According to PBE, ZnMn2Se4 in Fd-3m has a ρ of 5.358 g/cm³, a mean nearest-neighbour distance of 2.507 Å, a lattice parameter a of 10.68 Å and an average distance from the Se site to its 4 nearest neighbors of 2.552 Å. Measurements on ZnMn2Se4 (Fd-3m) find a = 10.9 Å (spinel). At the PBE level, PdNi3Ge2Si2 in #6 (-2% [100] uniaxial strain) shows a volume per atom of 13.6 Å3/atom. According to MACE-MPA-0 (machine-learned potential), L12 LaPd3 has an E_form of -0.81 eV/atom. At the HSEsol level, an ultrathin sheet of SnGeS4 (uniaxial strain of -1% in the sheet plane, transverse to the shortest primitive vector) shows an E_vac − E_CBM of 5.48 eV. According to r2SCAN, α-NaOH (+4.5% biaxial strain in (001), no Poisson relaxation) (remark: doubtful) has a shortest Na–neighbor distance in the first coordination shell of 2.281 Å. According to PET-OMat-S (machine-learned potential), shandite-type Co3InSnS2 has a volume per atom of 15.7 Å3/atom. According to PBE, ZrTiVN3 in #164 (P-3m1 ordered phase, 0% dissimilar pairs) has a ρ of 6.333 g/cm³, a mean nearest-neighbour distance of 2.150 Å, a lattice parameter a of 3.071 Å and a lattice parameter c of 14.90 Å. According to PBEsol, InLiZnS2 in #119 has an E_form of -0.71 eV/atom.